Calculated properties

According to LDA on r²SCAN+rVV10 geometries, a ferroelectric Pca2_1 Hf$_{0.5}$Zr$_{0.5}$O$_{2}$(001) film sandwiched between W(110) electrodes under short-circuit conditions (8 cation planes thick, ordered alloy, bcc W strained to fit the film, abrupt single-domain model, polarization counted from cubic fluorite, with Mo in place of all the outermost cations and 1 O added for each outermost cation at its top interface, polarized toward the top interface) (remark: the same calculation in HSE06 missed its lab check) has an electron barrier height for polarization directed away from the interface of 1.27 eV, an electron barrier height for polarization directed toward the interface of 1.84 eV, a hole injection barrier at the electrode from which the polarization points away of 2.74 eV and a hole SBH at the interface on the head side of the polarization vector of 2.17 eV.

According to DFT-HSE06, the O$_{\mathrm{i}}$-Cl$_{\mathrm{O}}$ associate in monoclinic ZrO$_{2}$ (charge -2, spin 1/2, on the O site with 3 Zr at a mean 2.09 Å, about C1 symmetry, nucleus: Zr with 7 O at 2.05 to 2.28 Å, 5.63 Å from the atom with the most spin) (remark: hardly checked against measurements for such a metal; the orbital term is left out, and may be large; the isotropic part lacks core polarization) has a ⁹¹Zr dipolar hyperfine term T (A∥ = a$_{iso}$ + 2T) of 0.24 MHz.

At the DFT-HSE06 level, the Si$_{\mathrm{Al}}$-Ca$_{\mathrm{Al}}$ associate in alpha-Al$_{2}$O$_{3}$ (#167) (charge -1, spin 1/2, about C1 symmetry, nucleus: Si with 3 O at 1.67 to 1.75 Å, part of the defect and with the most spin) (remark: this charge is never the stable one) shows a net spin within the atom's Voronoi cell of 0.510 electrons, a l = 0 projected spin population in the atom's PAW sphere of 0.255 electrons, a N$_{p}$↑ − N$_{p}$↓ in the atom's PAW sphere of 0.139 electrons and an integrated d spin density inside the atomic PAW sphere of 0.007 electrons.

According to r²SCAN-D4//ωB97X-D3(BJ), the reactant complex of the gas-phase oxidative addition TaHCp2 + SiH4 → TaH2(SiH3)Cp2 (triplet) (remark: not checked against measurements; strong spin-orbit coupling is left out) has a H$_{rel}$ (298 K, separated reactants as zero) of -6.4 kJ mol⁻¹.

According to DD-r²SCAN, the Zr$_{\mathrm{Si}}$-S$_{\mathrm{O}}$ associate in low quartz (SiO$_{2}$) (net spin 1 μB at charge +1 and 0 μB at charge 0) (remark: it has rearranged away from the named sites; such values missed their lab check) has a relaxation energy in charge state +1, from the equilibrium geometry of charge state 0 of 1.68 eV and a relaxation energy in charge state 0, from the equilibrium geometry of charge state +1 of 1.58 eV.

At the harmonic transition-state theory on r²SCAN+rVV10//rev-vdW-DF2 level, Ir(CH$_{2}$CHCH$_{2}$)$_{3}$(ads) → Ir(CH$_{2}$CHCH$_{2}$)$_{2}$(CH$_{2}$CCH$_{2}$)(ads) + H(ads) on Ir(111) at an O precoverage of 7.4 nm⁻² (1.61 nm² cell) (remark: the same calculation in rev-vdW-DF2 missed its lab check on clean surfaces' barriers; the barrier may be far too high, as the path may not begin at the reactant's lowest pose; may be too fast, as any rise to the separated fragments isn't counted) shows a log10 of the rate constant of the forward reaction in s⁻¹ at 200 °C of 8.0, a log10 of the rate constant of the forward reaction in s⁻¹ at 300 °C of 8.9 and a log10 of the rate constant of the forward reaction in s⁻¹ at 400 °C of 9.6.

According to rev-vdW-DF2 on r²SCAN+rVV10 geometries, one H2O molecule in GeO$_{2}$ (amorphous) (at one cell's lowest site, centred 2.51 Å from the nearest atom of the undisturbed glass, closest contact H to O 1.62 Å) (remark: not checked against measurements; a learned potential made the glass) has an incorporation energy E$_{inc}$ (free-gas reference, negative means bound) of -0.89 eV.

According to ωB97M-V/SMD//B3LYP-D4, Si–Si bond rupture in aqueous medium with HF$_{2}$⁻ as the etching species (silicon represented by the cluster SiH$_{2}$(SiH$_{3}$)–SiH$_{3}$) (6 further explicit waters, etchant at 1 mol/L, associative path) (remark: this method missed its lab check; rough, as its top isn't a saddle) has a maximum Gibbs energy rise from the reactants or any minimum to a later transition state at 25 °C of 111.5 kJ mol⁻¹, a log10 k (Eyring, per bond, k in s⁻¹, 25 °C, 1 M etchant) of -6.7 and a common logarithm of the per-bond second-order rate constant k$_{2}$ in L mol⁻¹ s⁻¹ (Eyring theory, 25 °C, infinite dilution) of -6.7.

At the DFT-r2SCAN level, an O atom (bonded to 3 In and 1 Zn; 2.80 Å from the defect) at an O vacancy (charge +2; the missing O was bonded to 3 In; nearest metals In at 2.3 Å, In at 2.3 Å, In at 2.4 Å, Zn at 3.1 Å and In at 3.6 Å) in a-InZnO (In:Zn = 2:1) (remark: such values missed their lab check; a learned potential made the glass) shows a ¹⁷O quadrupole coupling C_Q (eQV_zz/h) of 2.75 MHz and a η$_{Q}$ of 0.65.

According to HSE06-D3(BJ)//r²SCAN+rVV10, the etch step HF(g) → F (on 1 Zn) + H (on 1 S), with the surface's Zn-S parted (HF splitting its H-F bond, starting over Zn and S) on adsorbate-free zinc-blende ZnS(110) surface (1.22 nm² cell) (remark: not checked against measurements; the product is barely a minimum) has a reaction energy ΔE$_{r}$ from the isolated reactants to the product of 0.44 eV.

According to PBEsol on HSE06 geometries, a Si dangling bond (backed by three C) with added SH (charge +1; spin moment 1 μB; 0.7 Å into the amorphous SiO2 from the interface at the Si face (0001) of 4H-SiC; nearest its centre are S at 0.8 Å, H at 1.3 Å and Si at 1.7 Å) in a stack of 4H-SiC slab with SiO$_{2}$-covered polar surfaces (remark: atoms' shifts narrowly missed their lab check; one small model of the interface) has a defect-induced initial-state ΔE$_{B}$(Si 2p) for one atom at a distance of 4.6 Å from the defect center of 0.51 eV.

According to r²SCAN ΔSCF on r²SCAN+rVV10 geometries, a Si atom (bonded to 4 H) of intact adsorbed SiH4 on partially F-terminated AlN(0001) (three F to every four top Al atoms) (coverage 1.00 per nm²) (remark: its lab check passed, but had no case like this; the slab has an unscreened polarization field; the slab's own field lowers the top's lines by roughly 0.55 eV against the substrate's; a bond of the surface opens) has a Si 2p3/2 core-level binding energy (CLBE, from the surface's pre-adsorption vacuum level, aligned to one measured peak) of 107.08 eV.